formula  space group  case  method  remark  result
Cu4MnSe4  No. 121  -  PBEsol  -  electronic DOS in a window of about ±0.4 eV centered on the Fermi energy 0.407 states/eV per atom; spin polarisation near the Fermi level 65.31 %; largest single-site spin moment (m_max) 3.231 μB
Mn3Al4  No. 139  neutral aluminum vacancy (next to 8 Al and 6 Mn), simulation box of 35 atoms  r2SCAN  -  electronic DOS in a window of about ±0.4 eV centered on the Fermi energy 0.726 states/eV per atom; spin polarisation near the Fermi level -10.37 %; M_tot per cell 36.95 μB; largest single-site spin moment (m_max) 2.956 μB
Ga3AlN3As  No. 8  -  BEEF-vdW  -  electronic DOS in a window of about ±0.4 eV centered on the Fermi energy 0.042 states/eV per atom
molybdenum hemicarbide (Mo2C)  No. 162  phosphorus at the carbon position (site 2 of 2), substitution level 1/9  HSEsol  -  electronic DOS in a window of about ±0.4 eV centered on the Fermi energy 0.501 states/eV per atom
MgAu5Al  No. 123  neutral magnesium vacancy, simulation box of 28 atoms  PBEsol  -  electronic DOS in a window of about ±0.4 eV centered on the Fermi energy 0.318 states/eV per atom
Sc4SiAsS2  No. 10  zinc at the silicon position, substitution level 1/4  HSEsol  -  electronic DOS in a window of about ±0.4 eV centered on the Fermi energy 0.270 states/eV per atom
Y3Ag3Al8  No. 12  germanium at the aluminum position (5-fold site), substitution level 1/16  HSE06  -  electronic DOS in a window of about ±0.4 eV centered on the Fermi energy 0.320 states/eV per atom
barium iron tantalate (Ba2FeTaO6)  No. 123  neutral oxygen vacancy (next to 1 Fe and 1 Ta), simulation box of 30 atoms  r2SCAN  not the ground state; doubtful: the run may have ended in a false, metastable or unconverged electronic or spin state  electronic DOS in a window of about ±0.4 eV centered on the Fermi energy 0.157 states/eV per atom; spin polarisation near the Fermi level -52.28 %; M_tot per cell 12.37 μB; largest single-site spin moment (m_max) 3.716 μB
ordered BaSn0.5Ge0.5  No. 11  -  HSE06  -  electronic DOS in a window of about ±0.4 eV centered on the Fermi energy 0.365 states/eV per atom
eta2-AlCu  C2/m  In substituting for Cu (site 3 of 3), 1 in 15  PBEsol  -  electronic DOS in a window of about ±0.4 eV centered on the Fermi energy 0.237 states/eV per atom
Y2ScZn  No. 99  zirconium at the yttrium position (next to 1 Sc, 8 Y and 4 Zn), substitution level 1/16  vdW-DF2  -  electronic DOS in a window of about ±0.4 eV centered on the Fermi energy 1.333 states/eV per atom
Hf4CuZn3  P4/mmm  neutral Hf vacancy (14-fold site), 32-atom cell  r2SCAN  -  electronic DOS in a window of about ±0.4 eV centered on the Fermi energy 0.684 states/eV per atom